compound, space group, case, theory, remark, electron affinity [eV]
WS2, -, sheet, r²SCAN, -, 3.97
scheelite-type ZrGeO4(001) surface, -, d_slab = 7.9 Å, r²SCAN, -, 3.33
TiZrO4(001) surface, "P2_1, monoclinic", d_slab = 10.3 Å, PBE, -, 1.65
Zn3HgCdS5(11-20) surface, "R3m, rhombohedral", d_slab = 5.9 Å, PBEsol, -, 4.03
Bi2InSbTe6, Pm, "sheet, 1 layer", HSE06, doubtful, 4.85
MoSSe, "P-3m1, trigonal", "free-standing 2D crystal, 4-layer", LDA, -, 4.13
ZrHfO4(010) surface, "P2_1/m, monoclinic", d_slab = 7.1 Å, LDA, -, 2.95
Sb2OS2, -, free-standing 2D crystal, SCAN, -, 3.40
tetragonal SiS2(110) surface, "I-42d, tetragonal", d_slab = 7.6 Å, PBE, -, 4.40
InScAl2O6, P21/c, "(001) surface, 5.1 Å film", vdW-DF-cx, -, 4.38
Mo2WS4Se2, "Cm, monoclinic", "free-standing 2D crystal, 2-layer", PBE+D3(BJ), doubtful, 3.92
YIn2GaN4, Cm, "(010) surface, 7.1 Å film", PBE, -, 3.60